Calculated properties

atomic H adsorbed on Ir(211) precovered with 5.5 H per nm², 1.82 nm² cell; rev-vdW-DF2 (remark: this method missed its lab check on clean surfaces); formation energy (against H2(g)): -0.44 eV
CF3 adsorbed on the Ru (0001) facet; rev-vdW-DF2 (remark: this method missed its lab check); formation energy (against HF(g), CH4(g) and H2(g)): 2.12 eV
near-interface oxygen vacancy in a-HfO2/a-Al2O3, at a depth of 0.5 Å in amorphous HfO2 from interface 2, with 1 Al and 3 Hf nearest neighbors, E_F = E_VBM of a-HfO2, relative to molecular O2; r²SCAN (remark: one site in one model; not converged with the cell's size; a lower structure may be missing; not checked against measurements); formation energy (charge +2): 0.10 eV
MoO(NH3)Cl4 adsorbed on Mo/N-terminated β-Mo2N(001); optB88-vdW//rev-vdW-DF2 (remark: the same calculation in rev-vdW-DF2 missed its lab check); formation energy (against Mo(s), HCl(g), NH3(g), H2O(g) and H2(g)): -7.39 eV